## La2 O1 Se2 (Pnma)
r2SCAN with spin–orbit coupling results
valence-band spin splitting Δ<sub>v</sub>: 0.00 meV
linear spin-splitting coefficient for holes: 0.00 eV Å
conduction-band spin splitting: 0.00 meV
conduction-band spin-splitting coefficient α: 0.00 eV Å

## C<sub>3</sub>H<sub>8</sub>N<sub>4</sub>O<sub>2</sub> (P2<sub>1</sub>/c)
r2SCAN with spin–orbit coupling results
valence-band spin splitting Δ<sub>v</sub>: 0.00 meV
linear spin-splitting coefficient for holes: 0.00 eV Å
conduction-band spin splitting: 0.00 meV
conduction-band spin-splitting coefficient α: 0.00 eV Å

## SrMgBe2H8 (P-3)
r2SCAN with spin–orbit coupling results
valence-band spin splitting Δ<sub>v</sub>: 0.00 meV
linear spin-splitting coefficient for holes: 0.00 eV Å
conduction-band spin splitting: 0.00 meV
conduction-band spin-splitting coefficient α: 0.00 eV Å

## O8 Pb3 Ra2 (C2/m)
r2SCAN with spin–orbit coupling results
valence-band spin splitting Δ<sub>v</sub>: 0.00 meV
linear spin-splitting coefficient for holes: 0.00 eV Å
conduction-band spin splitting: 0.00 meV
conduction-band spin-splitting coefficient α: 0.00 eV Å

## HfGeSe3 (Pnma)
r2SCAN with spin–orbit coupling results
valence-band spin splitting Δ<sub>v</sub>: 0.00 meV
linear spin-splitting coefficient for holes: 0.00 eV Å
conduction-band spin splitting: 0.00 meV
conduction-band spin-splitting coefficient α: 0.00 eV Å

## Ag1 Ca1 Cl4 Cs1 (P2<sub>1</sub>/m)
r2SCAN with spin–orbit coupling results
valence-band spin splitting Δ<sub>v</sub>: 0.00 meV
linear spin-splitting coefficient for holes: 0.00 eV Å
conduction-band spin splitting: 0.00 meV
conduction-band spin-splitting coefficient α: 0.00 eV Å

## As1 Na1 Se3 (P2<sub>1</sub>)
r2SCAN with spin–orbit coupling results
valence-band spin splitting Δ<sub>v</sub>: 40 meV
conduction-band spin splitting: 0.00 meV
conduction-band spin-splitting coefficient α: 0.12 eV Å

## K2 Ta1 Te4 Tl1 (I-4)
r2SCAN with spin–orbit coupling results
valence-band spin splitting Δ<sub>v</sub>: 98 meV
conduction-band spin splitting: 0.00 meV
conduction-band spin-splitting coefficient α: 0.14 eV Å

## germanium selenide (Pmmn)
r2SCAN with spin–orbit coupling results
valence-band spin splitting Δ<sub>v</sub>: 0.00 meV
linear spin-splitting coefficient for holes: 0.00 eV Å
conduction-band spin splitting: 0.00 meV
conduction-band spin-splitting coefficient α: 0.00 eV Å

## Ba2 Pa1 Sb3 (C2/m)
r2SCAN with spin–orbit coupling results
valence-band spin splitting Δ<sub>v</sub>: 0.00 meV
linear spin-splitting coefficient for holes: 0.00 eV Å
conduction-band spin splitting: 0.00 meV
conduction-band spin-splitting coefficient α: 0.00 eV Å

## F2 Nb1 S2 (P-1)
r2SCAN with spin–orbit coupling results
valence-band spin splitting Δ<sub>v</sub>: 0.00 meV
linear spin-splitting coefficient for holes: 0.00 eV Å
conduction-band spin splitting: 0.00 meV
conduction-band spin-splitting coefficient α: 0.00 eV Å

## calcium oxalate (Pmna)
r2SCAN with spin–orbit coupling results
valence-band spin splitting Δ<sub>v</sub>: 0.00 meV
linear spin-splitting coefficient for holes: 0.00 eV Å
conduction-band spin splitting: 0.00 meV
conduction-band spin-splitting coefficient α: 0.00 eV Å

## C<sub>13</sub>H<sub>11</sub>ClN<sub>2</sub>O<sub>7</sub> (P-1)
r2SCAN with spin–orbit coupling results
valence-band spin splitting Δ<sub>v</sub>: 0.00 meV
linear spin-splitting coefficient for holes: 0.00 eV Å
conduction-band spin splitting: 0.00 meV
conduction-band spin-splitting coefficient α: 0.00 eV Å

## Ag3 Cs3 Sb2 (R-3m)
r2SCAN with spin–orbit coupling results
valence-band spin splitting Δ<sub>v</sub>: 0.00 meV
linear spin-splitting coefficient for holes: 0.00 eV Å
conduction-band spin splitting: 0.00 meV
conduction-band spin-splitting coefficient α: 0.00 eV Å

## Ca5 Sb4 Sr1 (C2/m)
r2SCAN with spin–orbit coupling results
valence-band spin splitting Δ<sub>v</sub>: 0.00 meV
linear spin-splitting coefficient for holes: 0.00 eV Å
conduction-band spin splitting: 0.00 meV
conduction-band spin-splitting coefficient α: 0.00 eV Å

## O8 Pd3 Sr2 (R-3m)
r2SCAN with spin–orbit coupling results
valence-band spin splitting Δ<sub>v</sub>: 0.00 meV
linear spin-splitting coefficient for holes: 0.00 eV Å
conduction-band spin splitting: 0.00 meV
conduction-band spin-splitting coefficient α: 0.00 eV Å

## C<sub>19</sub>H<sub>30</sub>I<sub>2</sub>N<sub>5</sub>Rh (P1)
r2SCAN with spin–orbit coupling results
valence-band spin splitting Δ<sub>v</sub>: 16 meV
linear spin-splitting coefficient for holes: 0.11 eV Å
conduction-band spin splitting: 13 meV
conduction-band spin-splitting coefficient α: 0.06 eV Å

## RhAsS (Pmn21)
r2SCAN with spin–orbit coupling results
valence-band spin splitting Δ<sub>v</sub>: 20 meV
conduction-band spin splitting: 0.00 meV

## C1 K1 N5 O2 (P2<sub>1</sub>/c)
r2SCAN with spin–orbit coupling results
valence-band spin splitting Δ<sub>v</sub>: 0.00 meV
linear spin-splitting coefficient for holes: 0.00 eV Å
conduction-band spin splitting: 0.00 meV
conduction-band spin-splitting coefficient α: 0.00 eV Å

## Tl3TaSeS3 (R3m)
r2SCAN with spin–orbit coupling results
valence-band spin splitting Δ<sub>v</sub>: 0.00 meV
linear spin-splitting coefficient for holes: 0.18 eV Å
conduction-band spin splitting: 35 meV
conduction-band spin-splitting coefficient α: 0.36 eV Å

## Ag1 La5 Te8 (I-4)
r2SCAN with spin–orbit coupling results
valence-band spin splitting Δ<sub>v</sub>: 0.00 meV
conduction-band spin splitting: 0.00 meV
conduction-band spin-splitting coefficient α: 0.06 eV Å

## hexagonal tungsten disilicide
r2SCAN with spin–orbit coupling results
valence-band spin splitting Δ<sub>v</sub>: 2 meV
linear spin-splitting coefficient for holes: 0.13 eV Å
conduction-band spin splitting: 16 meV
conduction-band spin-splitting coefficient α: 0.44 eV Å

## Au1 Br2 H1 Rb4 (P2/m)
r2SCAN with spin–orbit coupling results
valence-band spin splitting Δ<sub>v</sub>: 0.00 meV
linear spin-splitting coefficient for holes: 0.00 eV Å
conduction-band spin splitting: 0.00 meV
conduction-band spin-splitting coefficient α: 0.00 eV Å

## Cd1 Hg1 I2 (R3m)
r2SCAN with spin–orbit coupling results
valence-band spin splitting Δ<sub>v</sub>: 6 meV
conduction-band spin splitting: 28 meV
conduction-band spin-splitting coefficient α: 0.38 eV Å

## lanthanum vanadate (P4/nbm)
r2SCAN with spin–orbit coupling results
valence-band spin splitting Δ<sub>v</sub>: 0.00 meV
linear spin-splitting coefficient for holes: 0.00 eV Å
conduction-band spin splitting: 0.00 meV
conduction-band spin-splitting coefficient α: 0.00 eV Å

## Fr3BeH5 (I4/mcm)
r2SCAN with spin–orbit coupling results
valence-band spin splitting Δ<sub>v</sub>: 0.00 meV
linear spin-splitting coefficient for holes: 0.00 eV Å
conduction-band spin splitting: 0.00 meV
conduction-band spin-splitting coefficient α: 0.00 eV Å

## Cs4HTeCl (I4mm)
r2SCAN with spin–orbit coupling results
valence-band spin splitting Δ<sub>v</sub>: 0.00 meV
conduction-band spin splitting: 0.00 meV
conduction-band spin-splitting coefficient α: 0.05 eV Å

## NaSr2BiS4 (Imma)
r2SCAN with spin–orbit coupling results
valence-band spin splitting Δ<sub>v</sub>: 0.00 meV
linear spin-splitting coefficient for holes: 0.00 eV Å
conduction-band spin splitting: 0.00 meV
conduction-band spin-splitting coefficient α: 0.00 eV Å

## CsCl-type CsAu (Pm-3m)
r2SCAN with spin–orbit coupling results
valence-band spin splitting Δ<sub>v</sub>: 0.00 meV
linear spin-splitting coefficient for holes: 0.00 eV Å
conduction-band spin splitting: 0.00 meV
conduction-band spin-splitting coefficient α: 0.00 eV Å

## Cd1 Cl3 Na1 (R-3)
r2SCAN with spin–orbit coupling results
valence-band spin splitting Δ<sub>v</sub>: 0.00 meV
linear spin-splitting coefficient for holes: 0.00 eV Å
conduction-band spin splitting: 0.00 meV
conduction-band spin-splitting coefficient α: 0.00 eV Å

## triclinic C11H8AgN5O3 (P-1)
r2SCAN with spin–orbit coupling results
valence-band spin splitting Δ<sub>v</sub>: 0.00 meV
linear spin-splitting coefficient for holes: 0.00 eV Å
conduction-band spin splitting: 0.00 meV
conduction-band spin-splitting coefficient α: 0.00 eV Å

## Cr1 O7 Pb2 Te1 (P2<sub>1</sub>/c)
r2SCAN with spin–orbit coupling results
valence-band spin splitting Δ<sub>v</sub>: 0.00 meV
linear spin-splitting coefficient for holes: 0.00 eV Å
conduction-band spin splitting: 0.00 meV
conduction-band spin-splitting coefficient α: 0.00 eV Å